DFT results

Ni$_3$P (110) on top of In$_2$Ge$_2$O$_7$ (110); r2SCAN+rVV10 with HSE06 band edges (remark: this method failed a lab check: a barrier's change between two metals on one substrate); n-SBH 0.57 eV; p-SBH 3.30 eV